1. Si(100)-(2×1), with one H on each dimer atom, band of the N-C stretch of CH2 bonded to C and N (mixed with the N-C stretch of CH3 bonded to N; the higher in wavenumber of 2 such; 3 modes per cell) at the reacting site after the step Si-H* + Hf(NEtMe)4 → Si-Hf(NEtMe)3* + HNEtMe, 1.2 nm² cell: GGA-PBEsol (remark: the product may have lower forms) intensity-weighted harmonic frequency ΣI_iω_i/ΣI_i 1163 cm⁻¹
2. a-SiO₂ with OH coverage of 4.1 nm⁻², surface O atom (bonded to H and Si, and to Al of the adsorbate; 0.5 Å below the adsorbate-free surface's top heavy atom) beside the adsorbed product of the step O-H* + O-AlBr2* → (O)2AlBr* + HBr (earlier: AlBr3 monomer binds at O-H and loses Br as HBr), θ = 0.69 nm⁻²: r2SCAN on r2SCAN+rVV10 geometries (remark: one small patch, and a learned potential made the glass; the surface is metastable, as it has a lower form; the product may have lower forms) O Bader charge (ground state) -1.51 e, Bader charge of O with the core hole (hole charge included) -0.93 e
3. the aqueous cleavage of the In-P bond of InCl2(H2O)-PH2 (a cluster model of InP) by OH⁻, 3 further explicit waters, etchant at 1 mol/L, hydrolysis: PBE0-D3(BJ)/SMD//B3LYP-D4 (remark: this method missed its lab check; in ωB97M-V/SMD it lies below a neighboring minimum, so is no barrier from that side; includes the metal's uptake of water; the metal may hold too few waters) Gibbs free energy change ΔG on going from the separated reactants to the second TS (In–P scission) at 25 °C 8.1 kJ mol⁻¹
4. Sc,Mo-codoped polar orthorhombic HfO₂ (Pca2₁) with 12.5% Sc and 6.25% Mo on the cation sites, cell relaxed to zero stress, single Hf₂₆Sc₄Mo₂O₆₄ SQS, lowest-energy polarization inversion path found with no imposed uniformity, 32 f.u.: r2SCAN+rVV10 (remark: the saddle is unconfirmed) volume per cation site (TS) 33.33 Å³, theoretical energy gap (at the transition state) 2.49 eV
5. gallium mononitride (GaN), Cl interstitial (Clᵢ), charge state +1, free-carrier scattering neglected, defect concentration 1 × 10²⁰ cm⁻³, directionally averaged: PBEsol (partly with r2SCAN force constants) + T-matrix and Boltzmann transport (remark: the same calculation in r2SCAN missed its lab check on dopants that give free carriers; the defect's scattering is probably a little low) phononic thermal conductivity kph at 200 K 93.3 W/(m K), phononic thermal conductivity kph at 400 K 59.7 W/(m K), phononic thermal conductivity kph at 600 K 45.8 W/(m K)
6. Si on Co sites at the coincidence-matched bcc Ta(110)/B20 CoSi(001) interface, substituting for Co 1.1 Å from the interface plane, one antisite atom per 1.15 nm², matched at 6:15 surface cells, rotated by 1°, Ta strained by 2.7% and -3.2%: r²SCAN (remark: not checked against measurements; an idealized interface, with no sites tried inside the Ta; r2SCAN probably overstates its magnetism; the host has moments that may be an artifact; the interface was relaxed in a higher electronic state) ΔE_seg from a substitutional site in bulk CoSi (negative = attractive) -1.97 eV
7. layered hexagonal (held flat) Al0.67Sc0.33N with C on 2.08% of the anion sites and O on 2.08% of the anion sites, fully relaxed, single Al₃₂Sc₁₆CN₄₆O SQS: r²SCAN (remark: not checked against measurements) energy difference from the wurtzite phase, E − E_wurtzite 90.8 meV per formula unit
8. amorphous InGaZnO₄ quenched at 3 K/ps, O atom (bonded to 1 In, 1 Ga and 1 Zn; 2.58 Å from the defect) at interstitial H (charge -1; as a hydroxyl; nearest metals Ga at 2.3 Å, Zn at 2.4 Å, Zn at 2.5 Å, Zn at 2.6 Å and In at 2.6 Å): r²SCAN (remark: not checked against measurements; a learned potential made the glass; it may ionize in a larger cell; metals trap two of the electrons, and in HSE06 such forms are almost never as stable as charge +1; without the cell's charged background, about 0.2 eV higher per unit of positive charge; with the core hole its sign may differ) initial-state O 1s core-level binding energy shift relative to the O average in the defect-free film -0.24 eV, O 1s BE shift (initial state only, same atom, defective minus pristine) 0.05 eV